Calculated properties

Task: estimate the DFT-r2SCAN result for the neutral In vacancy (next to 2 As and 2 Sb) in In₂B₂As₃Sb in Cm, no. 8 (relative to the pure elements, supercell of 48 atoms).
Answer: defect formation energy -0.59 eV

Task: estimate the PET-OMat-S (machine-learned potential) result for the neutral Zr vacancy (site 2 of 5) in Zr₅Hf₂C₃N₄ in Cm, no. 8 (relative to the pure elements, supercell of 42 atoms).
Answer: defect formation energy 5.58 eV

Task: estimate the PET-OMat-S (machine-learned potential) result for the neutral As vacancy (site 1 of 2) in Ga₄N₃As in Pm, no. 6 (relative to the pure elements, supercell of 32 atoms).
Answer: defect formation energy -0.14 eV

Task: estimate the SevenNet-0 (machine-learned potential) result for a neutral interstitial H atom in ordered In₀.₈₇₅Ga₀.₁₂₅Sb in Pmm2, no. 25 (relative to the pure elements, supercell of 32 atoms).
Answer: defect formation energy 0.42 eV

Q: What does PBEsol+D3 give for the neutral S vacancy (next to 1 Cd, 2 Hg and 1 Zn) in ZnHgCd₂S₄ in P1, no. 1 (relative to the pure elements, supercell of 32 atoms) (remark: doubtful: it includes the strain energy of another functional's geometry)?
A: The defect formation energy is 3.29 eV.

Task: estimate the DFT-PBEsol result for a neutral interstitial O atom in ordered InP₀.₆₂₅Sb₀.₃₇₅ in Pm, no. 6 (relative to the pure elements, supercell of 32 atoms).
Answer: defect formation energy -1.83 eV

Q: What does DFT-HSE06 give for the neutral O vacancy (site 1 of 2) in Cu₂Sc₂Ba₃O₅S₂ in I4/mmm, no. 139 (relative to the pure elements, supercell of 28 atoms) (remark: doubtful: it includes the strain energy of another functional's geometry)?
A: The defect formation energy is 6.47 eV.

Task: estimate the DFT-PBEsol result for the neutral Pt vacancy (next to 3 Sm and 6 Sn) in SnPtSm in P6̄2m, no. 189 (relative to the pure elements, supercell of 27 atoms).
Answer: defect formation energy 2.34 eV

Task: estimate the vdW-DF-cx result for a neutral Li self-interstitial in Li₃SbNi₂O₆ in C2/m, no. 12 (relative to the pure elements, supercell of 36 atoms) (remark: doubtful: it includes the strain energy of another functional's geometry).
Answer: defect formation energy 0.57 eV

Q: What does r2SCAN+SOC give for neutral Sc on the Y site in CuSc₂Y in Cmcm, no. 63 (relative to the pure elements, supercell of 32 atoms) (remark: doubtful: it includes the strain energy of another functional's geometry)?
A: The defect formation energy is 0.20 eV.

Task: estimate the vdW-DF3-opt1 result for a neutral Se interstitial in In5Ga3Se7S in P1 (32-atom cell, from the pure elements) (remark: doubtful: it includes the strain energy of another functional's geometry).
Answer: defect formation energy 1.82 eV

Q: What does DFT-PBEsol give for a neutral Ru-on-La antisite (site 3 of 3) in La5Ru2Sn in Fmmm (32-atom cell, from the pure elements)?
A: The defect formation energy is 2.43 eV.

Q: What does r2SCAN+SOC give for the neutral Mg vacancy in HgCd₂Mg₂Te₅ in C2, no. 5 (relative to the pure elements, supercell of 30 atoms) (remark: doubtful: it includes the strain energy of another functional's geometry)?
A: The defect formation energy is 3.75 eV.

Q: What does DFT-PBEsol give for the neutral Si vacancy (next to 3 Si and 1 Sn) in ordered Sn₀.₆Ge₀.₁Si₀.₃ in R3m, no. 160 (relative to the pure elements, supercell of 30 atoms) (remark: doubtful: it relaxed to a cell whose proportions differ from the given one's by over 8%)?
A: The defect formation energy is 1.44 eV.

Q: What does SevenNet-0+D3(BJ) (machine-learned potential) give for neutral Sc on the Y site in Al₃Sc₂YN₆ in P3̄m1, no. 164 (relative to the pure elements, supercell of 48 atoms)?
A: The defect formation energy is -1.22 eV.

Q: What does DFT-HSE06 give for the neutral Sb vacancy in AuSrSbSe₃ in P2₁/m, no. 11 (relative to the pure elements, supercell of 24 atoms) (remark: doubtful: it includes the strain energy of another functional's geometry)?
A: The defect formation energy is 2.35 eV.